2H polytype of MoS2 (P63/mmc) with antimony replacing 6.25% of the sulfur (2.3×10²¹ dopant atoms per cm³), bulk layered compound, periodic impurities in the neutral charge state, lattice vectors from r2SCAN+rVV10 before doping, SOC off by r²SCAN on r²SCAN+rVV10 geometries (remark: not checked against measurements; its carriers are neither clearly free nor bound) -> share of the conduction band edge on Sb 3.4 %, spin splitting of the conduction band edge (minority minus majority) 0.027 eV